Computed values

crystal, symmetry, system, functional, remark, result, experiment
LiTaO2, P63/mmc, -, "r2SCAN with the gap of HSE06, with independent particles", -, film k at 365 nm 0.58; thin-film refractive index (n) at λ = 365 nm 3.14, -
Cs2Mg2Te3, C2/m, "gap: HSE06, wavelength: 589, thickness: 500", "r2SCAN with spin-orbit coupling, by independent particles and with the shift to HSE06's gap, at long wavelengths", -, zero-frequency IPA refractive index n(0) including spin–orbit interaction 2.15; independent-particle birefringence in the long-wavelength limit including SOC 0.014, -
monoclinic Ge2Te3, "C2/m, #12", "temperature: 300, grain: 20", r2SCAN+rVV10, -, c-axis lattice thermal conductivity at 300 K from the Boltzmann transport equation with r2SCAN 0.35 W m-1 K-1, -
hexagonal ScSe (scandium monoselenide), "P63/mmc, #194", -, r2SCAN+rVV10, -, volumetric mass density 5.03 g/cc; energy relative to competing phases 28 meV/atom; atomization energy per atom 5.28 eV atom⁻¹; electronic density of states at the Fermi level N(E_F) 0.59 per eV per atom, -
trigonal GaCo3Fe2, "P-3m1, #164", -, "r2SCAN, from the optical spectrum", -, intraband plasma frequency 5.50 eV, -
half-Heusler CoVSb, -, -, DFT (r2SCAN), -, maximum local magnetic moment 1.56 μ_B; saturation magnetization 0.24 T; absolute spin polarisation at the Fermi level 100 %, "saturation moment per atom = 0.06 μB (C1b, annealed at 850 C, weak itinerant ferromagnet, static magnetization)"
LiNO3, R-3c, -, rev-vdW-DF2, -, volumetric mass density 2.39 g/cc; energy relative to competing phases -267 meV/atom, density = 2310 kg/m³
hexagonal ordered Zr0.5Ti0.5Pt3, "P63/mmc, #194", -, DFT (r2SCAN), -, "spectral width of the hyperbolic region 0.00 eV; chroma 2; L* 81.7; redness (a*) -1; b* color value (+ yellow, − blue) -2; smallest principal plasma frequency ħω_p 1.39 eV", -
Ag2HgSnSeS3, Cm, -, r2SCAN+rVV10, -, formation enthalpy -0.3 eV atom⁻¹, -
orthorhombic IrCa2Sr, "Cmcm, #63", -, "the Boltzmann equation for a metal (on r2SCAN's electron-phonon coupling, with PBEsol's spin-orbit correction)", -, "electron MFP at 300 K (r²SCAN, incl. SOC correction if any) 8.9 nm; intrinsic (phonon-limited) resistivity ρ_e-ph at T = 300 K (r²SCAN plus SOC correction, if any) 32.78 μΩ cm; r2SCAN resistivity of a square wire of width 8 nm at 300 K, including any spin-orbit correction 52.9 μΩ cm; electron transport relaxation time τ_tr at 300 K (Drude model, r2SCAN, incl. any SOC correction) 20.2 fs; resistivity anisotropy ρ_max/ρ_min 1.26; intrinsic (phonon-limited) resistivity along the easy transport direction at 300 K 28.98 μΩ cm", -
orthorhombic HgLa3O, "Imma, #74", -, "the Boltzmann equation for a metal (r2SCAN, scaled by Ziman's formula, with PBEsol's spin-orbit correction)", -, "phonon-limited resistivity at 77 K from the Ziman formula (r2SCAN, including any spin-orbit correction) 14.00 μΩ cm", -
orthorhombic Bi2WO6 (bismuth tungsten oxide), "Aea2, #41", "gap: HSE06, wavelength: 589, thickness: 500", "r2SCAN with spin-orbit coupling, by independent particles and with the shift to HSE06's gap, where absorption reaches 1 per μm", 0.51 eV above the gap, photon energy at α = 1 × 10⁴ cm⁻¹ including spin-orbit coupling (SOC) 3.77 eV, -
tetragonal MnMg3Te4, "P-4m2, #115", -, "r2SCAN, with PBEsol+U's ε∞", -, "maximum thickness-mode coupling k_t² for longitudinal bulk acoustic waves 0.3 %; maximum longitudinal piezoelectric voltage coefficient 43.4 mV m/N; (e31,f²/ε)_max 0.2 GPa; highest piezoelectric coupling k² for thickness-shear vibration 0.8 %", -
Ba3Zn4, Immm, -, DFT (r2SCAN), -, formation enthalpy -0.2 eV atom⁻¹, -
hexagonal FeMnLa3S7, "P63, #173", -, DFT (r2SCAN), -, calculated band gap 1.2 eV, -
hexagonal AlLu3(10-12) slab, "P63/mmc, #194", -, DFT (r2SCAN), -, surface energy σ 1.3 J m⁻², -
trigonal Sc2NaS3(0001) slab, "P-3m1, #164", -, DFT (r2SCAN), -, electron work function 1.6 eV, -
tetragonal SrSbSe2F, "P4/nmm, #129", -, HSE06 with spin-orbit coupling, -, "signed inversion gap at the HSE06 level (positive if normal, negative if inverted) 4.14 eV; SOC-included electronic gap at the HSE06 level 0.08 eV; topological energy gap from the HSE06 hybrid functional 0.00 eV", -
tetragonal MoLaO4, "I41/a, #88", -, DFT (r2SCAN), the magnetic order is undecided, magnetization M 0.2 μB per atom, -
cubic Hf2C, "Fd-3m, #227", -, DFT (r2SCAN), -, volume 16 Å³ per atom, -
zinc-blende gallium mononitride, -, -, "a calculation of effective masses (r2SCAN on HSE06's structure, without spin-orbit coupling)", or more, minimum CB to CB+1 separation ΔE_min around the CBM 5.00 eV; CB to CB+1 separation ΔE at the CBM k-point 5.00 eV, -
hexagonal In2CaP2, "P63/mmc, #194", -, phonons at Γ and the response to a field (r2SCAN+rVV10), -, static dielectric constant used in AMSET 16.6; effective polar optical phonon energy 40 meV, -
2H-molybdenum(IV) selenide, -, -, r2SCAN+rVV10, -, bulk modulus K 48 GPa, bulk modulus = 45.7 GPa
Fe3Co2, R-3m, (0001) surface, DFT (r2SCAN), -, surface energy σ 2.6 J m⁻², -